| crystal | symmetry | functional | result |
|---|---|---|---|
| CmBr2Cl | Pm | r²SCAN+rVV10 | energy above the convex hull 10 meV atom⁻¹; cohesive energy of the solid 4.34 eV atom⁻¹; mass per unit volume 6.66 g/cc; total magnetization 0.00 μB per formula unit; energy of formation including the spin-orbit interaction -2.210 eV atom⁻¹ |
| Ag4InBi | F-43m | r²SCAN | modulus of elasticity in shear 19.8 GPa; Young's modulus of elasticity 54.6 GPa; transverse contraction ratio 0.38; mass per unit volume 10 g/cc; bulk modulus (K) 76.6 GPa; universal anisotropy index (5G_V/GR + KV/KR − 6) 0.65 |
| C9H20N2O4 | Cmc21 | r²SCAN+rVV10 | 2p-projected electron count per N site in the occupied bands 2.7; occupied N 2p band centre relative to the VBM -7.08 eV |
| C32H28N10O4S2 | P-1 | r²SCAN+rVV10 | 2p-projected electron count per C site in the occupied bands 2.7; occupied C 2p band centre relative to the VBM -5.18 eV; 1s-projected electron count per H site in the occupied bands 0.6; occupied H 1s band centre relative to the VBM -6.46 eV; 2p-projected electron count per O site in the occupied bands 4.8; occupied O 2p band centre relative to the VBM -3.89 eV |
| Mg3Pd4Ga2 | P-3m1 | r²SCAN | color coordinate L* 79; CIELAB a* 4; b* (CIELAB color) 26; chroma C* 26 |
| TiCuIn2 | P4/mmm | r²SCAN | 3d-projected electron count per Ti site in the occupied bands 3.0; occupied Ti 3d band center relative to the Fermi level -1.36 eV; 3d-projected electron count per Cu site in the occupied bands 9.7; occupied Cu 3d band center relative to the Fermi level -2.97 eV; 5s-projected electron count per In site in the occupied bands 1.1; occupied In 5s band center relative to the Fermi level -6.12 eV |
| SrMg14MnO16 | Pmmm | r²SCAN+U | 3d-projected electron count per Mn site in the occupied bands 5.2; occupied Mn 3d band centre relative to the VBM -3.00 eV; 2p-projected electron count per O site in the occupied bands 5.5; occupied O 2p band centre relative to the VBM -4.49 eV |
| GaVF4 | C2/c | r²SCAN+U | volume dependence of the magnetic moment, ∂ln m/∂ln V -0.02; bulk modulus (K) 36.2 GPa |
| half-Heusler TiPtSn | - | r²SCAN | m*_DOS (electrons) 1.9 m0; effective conduction band density of states (300 K) 6.6e+19 per cm³; gap to the next-higher conduction band 0.00 eV; effective mass of holes 1.2 m0; density-of-states mass md* for holes 4.2 m0; 300 K effective density of valence-band states NV 2.2e+20 per cm³ |
| MgMnF4 | C2/c | r²SCAN+U | zz component of the Mg electric-field-gradient tensor in its principal axis system -0.98 ×10²¹ V/m²; magnesium electric field gradient (EFG) asymmetry parameter 0.45; absolute value of eQV_zz/h at the magnesium nucleus 4.73 MHz; highest zero-field quadrupole resonance frequency of the Mg nuclei 1.37 MHz; zz component of the Mn electric-field-gradient tensor in its principal axis system -3.11 ×10²¹ V/m²; manganese electric field gradient (EFG) asymmetry parameter 0.29 |
| AcBiO4 | I41/a | HSE06 | calculated energy band gap 2.67 eV |
| Tl3YbCl6 | P21/c | r²SCAN+rVV10 | heat of formation -1.71 eV atom⁻¹ |
| Fe2CoAl | P4mm | r²SCAN | Im ε_inter at ħω = 3 eV 19; Im ε_inter at ħω = 5 eV 6.5 |
| KNH2SeO3 | P21/c | HSE06 | calculated Eg^dir 5.97 eV; calculated SOC-corrected band gap 5.92 eV |
| C16H20CuN14 | P-1 | r²SCAN+rVV10 | elastic modulus c11 31.6 GPa; elastic modulus c12 14.1 GPa; elastic modulus c13 9.9 GPa; elastic modulus c22 26.0 GPa; elastic modulus c23 11.1 GPa; elastic modulus c33 67.0 GPa |
| MgWF6 | R-3 | r²SCAN+U | magnetisation μ0M 0.22 T |
| KTl2UBr8 | P2/m | r²SCAN+rVV10 | heat of formation -1.31 eV atom⁻¹ |
| La2Pt4Ga3Bi | P-4m2 | r²SCAN | Im ε_inter at ħω = 3 eV 8.3; Im ε_inter at ħω = 5 eV 8.8 |
| V4GaAlN2 | P-6m2 | r²SCAN | 3d-projected electron count per V site in the occupied bands 3.8; occupied V 3d band center relative to the Fermi level -2.58 eV; 4s-projected electron count per Ga site in the occupied bands 1.1; occupied Ga 4s band center relative to the Fermi level -6.90 eV; 4p-projected electron count per Ga site in the occupied bands 2.3; occupied Ga 4p band center relative to the Fermi level -3.81 eV |
| FeSe2O5 | Pbcn | r²SCAN+U | magnetization M 0.00 Bohr magnetons per atom |
| Ba2CeBe2P4 | C2/m | r²SCAN shifted to the HSE06 gap | static refractive index n(0) 3.29; high-frequency dielectric constant 10.8; refractive index n (λ = 589 nm) 3.39; long-wavelength birefringence 0.307; birefringence (λ = 589 nm) 0.448; photon energy at which the direct absorption coefficient reaches 1 μm⁻¹ 1.46 eV |
| C12H10Li2O6 | C2/c | r²SCAN+rVV10 | calculated Eg^dir 2.52 eV |
| RbBeF3 | P212121 | r²SCAN with spin–orbit coupling | hole-band spin splitting 5 meV; conduction-band spin splitting Δc 0.00 meV |
| Zn2(BO3)Br | R-3c | r²SCAN | energy above the convex hull 23 meV atom⁻¹; cohesive energy of the solid 4.57 eV atom⁻¹; mass per unit volume 3.38 g/cc |
| Cs3RbAg2P2 | Pm | r²SCAN+rVV10 | zz component of the Rb electric-field-gradient tensor in its principal axis system -2.94 ×10²¹ V/m²; rubidium electric field gradient (EFG) asymmetry parameter 0.04; absolute value of eQV_zz/h at the rubidium nucleus 9.50 MHz; highest zero-field quadrupole resonance frequency of the Rb nuclei 4.75 MHz; zz component of the Ag electric-field-gradient tensor in its principal axis system -23.4 ×10²¹ V/m²; silver electric field gradient (EFG) asymmetry parameter 0.06 |
| Y4Ge3Si | Pmm2 | r²SCAN | Re(ε) at 633 nm 7.0; ε2 at 633 nm 12 |
| UPS | P4/nmm | r²SCAN | elastic modulus c11 177 GPa; elastic modulus c12 63.0 GPa; elastic modulus c13 53.1 GPa; elastic modulus c33 150 GPa; elastic modulus c44 54.9 GPa; elastic modulus c66 78.4 GPa |
| RhTa3S6 | P6322 | r²SCAN | bare conduction-electron plasma energy Ep 1.49 eV; lowest of the three principal unscreened plasma energies 1.43 eV; lowest-energy plasmon 22.26 eV; total solar absorptance of an opaque surface 61 %; daylight transmission at 10 nm thickness 50 %; hyperbolic bandwidth 0.00 eV |
| Sr3Au2Si4 | C2/m | r²SCAN | modulus of elasticity in shear 39.8 GPa; Young's modulus of elasticity 99.8 GPa; transverse contraction ratio 0.25; mass per unit volume 5.91 g/cc; bulk modulus (K) 65.0 GPa; universal anisotropy index (5G_V/GR + KV/KR − 6) 0.31 |
| CeAg2TeO6 | R-3 | r²SCAN | zz component of the O electric-field-gradient tensor in its principal axis system 10.2 ×10²¹ V/m²; oxygen electric field gradient (EFG) asymmetry parameter 0.32; absolute value of eQV_zz/h at the oxygen nucleus 6.32 MHz; highest zero-field quadrupole resonance frequency of the O nuclei 1.86 MHz |
| Fr2(OH)Cl | P21/m | r²SCAN+rVV10 | electron band mass 0.33 m0 |
| LuNiZn4 | P-6m2 | r²SCAN | Re(ε) at 633 nm -2.1; ε2 at 633 nm 17 |